First-principles data

Ca3NiIn3Ge2 (P-62m)
functional: HSE06
density of states within about 0.2 eV of the Fermi level: 0.200 states/eV per atom

Hf2NiC (Cmcm), (110) surface, 13.1 Å film
functional: HISS
density of states within about 0.2 eV of the Fermi level: 0.365 states/eV per atom

PdCo2RhO6 (R3)
functional: PBEsol
net magnetic moment: 0.09 μB per atom

Sr2PdAg(0 1 0) surface (P2_1/m, No. 11), 9.2 Å slab
functional: r2SCAN
density of states within about 0.2 eV of the Fermi level: 0.571 states/eV per atom

SC16 GaAs (Pa-3), N substituting for As, 1 in 16
functional: PBEsol
substitution energy: 0.71 eV

Au6InSb (P-6m2)
functional: r2SCAN
remark: doubtful: it relaxed to a cell whose proportions differ from the given one's by over 8%
computed band gap: 0.00 eV

Pd3Ag5 (Cmmm)
functional: WC
density of states within about 0.4 eV of the Fermi level: 0.445 states/eV per atom

delafossite copper indium oxide (R-3m, No. 166), selenium replacing oxygen, 1 out of 14
functional: r2SCAN+rVV10
substitution energy: 3.42 eV

Ca2BiSb (R3m, No. 160), neutral vacancy on the calcium sublattice (site 2 of 2), supercell of 32 atoms
functional: r2SCAN
density of states within about 0.4 eV of the Fermi level: 0.242 states/eV per atom

Ba2Nb2O7 (C2/m, No. 12)
functional: PBEsol
transverse speed of sound in a polycrystal: 1.891 km/s
elastic Debye temperature: 233.8 K

ZrSn3S7Te (P3m1), neutral Te-on-Sn antisite (site 3 of 3), 36-atom cell
functional: rVV10
density of states within about 0.4 eV of the Fermi level: 0.247 states/eV per atom

15R-silicon carbide, gold replacing silicon (site 2 of 5), 1 out of 20
functional: HSE06
computed widest gap near the Fermi level: 0.799 eV
computed gap between filled and empty levels: 0.000 eV
experimental value: undoped SiC (15R, R3m): band gap 3.0 eV (indirect)

eulytine (bismuth orthosilicate)
functional: SevenNet-0 (machine-learned potential)
formation energy: -2.07 eV per atom

Pb2AlTaO6 (R-3, No. 148), silicon replacing aluminum, 1 out of 4
functional: PBEsol
substitution energy: 2.80 eV

orthorhombic ZnGeN2 (Pna21), Be substituting for Zn, 1 in 8
functional: PBEsol
lattice constant a: 5.413 Å
lattice constant b: 6.346 Å
lattice constant c: 5.146 Å
mean distance from the doped site to its 4 nearest neighbours: 1.833 Å
change in volume per atom: -2.354 %

Ca2Cu3InGa4 (P-4m2, No. 115), germanium replacing indium, 1 out of 4
functional: PBEsol
density of states within about 0.4 eV of the Fermi level: 0.375 states/eV per atom

ordered Ge0.2Si0.8C (C2, No. 5), gallium replacing germanium, 1 out of 4
functional: MS1
computed widest gap near the Fermi level: 1.019 eV
computed gap between filled and empty levels: 0.000 eV

NiSn3 (P6_3/m, No. 176)
functional: PBEsol
density of states within about 0.2 eV of the Fermi level: 0.372 states/eV per atom

Nb2C (diniobium carbide) (P-3m1, No. 164)
functional: optB88-vdW
density of states within about 0.4 eV of the Fermi level: 0.541 states/eV per atom

TiNb2Mo3(1 0 1) surface (P4/mmm, No. 123), 12.0 Å slab
functional: PET-MAD-S 1.6 (machine-learned potential)
surface energy: 2.78 J/m²

BaCaAs2 (P-6m2), (11-20) surface, 9.5 Å film
functional: HSE06
ionization potential: 2.78 eV

ordered TaMoSe2.5Te1.5 (P1, No. 1), neutral vacancy on the tantalum sublattice (next to 5 Se and 1 Te), supercell of 24 atoms
functional: r2SCAN+rVV10
mean outward shift of the defect site's first shell of neighbours: 0.078 Å
largest shift of a host atom: 0.602 Å

Y4Co3NiSn2 (Cm, No. 8)
functional: PET-OMat-S (machine-learned potential)
shear modulus (Hill average): 35.50 GPa
Young's modulus (Hill average): 92.72 GPa
highest zone-centre vibration of the computed cell: 240.1 cm⁻¹
energy of mixing from Y2Ni2Sn and Y2Co2Sn in the Cmmm structure: 11.93 meV/atom
Poisson's ratio (Hill average): 0.306
longitudinal speed of sound in a polycrystal: 4.329 km/s

Na2MoCl4F2 (C2/m)
functional: PET-OMat-S (machine-learned potential)
volume: 21.8 Å³ per atom

Mn6Sn2CN (C2/m, No. 12)
functional: HSE06
remark: doubtful: it relaxed to a cell whose proportions differ from the given one's by over 8%
formation energy: -0.01 eV per atom

Au4Cu (I4/mmm), neutral Au vacancy (next to 12 Au), 25-atom cell
functional: r2SCAN+SOC
density of states within about 0.4 eV of the Fermi level: 0.268 states/eV per atom

NaTbS2(11-20) surface (R-3m, No. 166), 7.9 Å slab
functional: PBEsol
largest spin moment on one atom: 5.868 μB

Ta2W4PS9Se2 (P1, No. 1), pair in the middle configuration
functional: HSE06+D3(BJ)
density of states within about 0.4 eV of the Fermi level: 0.286 states/eV per atom

ordered Si1.5Sn0.5C (P3m1, No. 156), oxygen replacing carbon (site 2 of 4), 1 out of 12
functional: r2SCAN
lattice constant a: 3.489 Å
lattice constant c: 17.34 Å
mean distance from the doped site to its 4 nearest neighbours: 2.254 Å
change in volume per atom: 0.479 %

PbSn4SeTe4(1 0 0) surface (I4/mmm, No. 139), 6.6 Å slab
functional: r2SCAN
surface energy: 0.45 J/m²

Ti2V2C3 (C2/m), (010) surface, 7.5 Å film
functional: HISS
work function: 3.17 eV

La2YScO6(0 1 0) surface (P2_1/c, No. 14), 8.9 Å slab
functional: PBEsol
electron affinity: 2.08 eV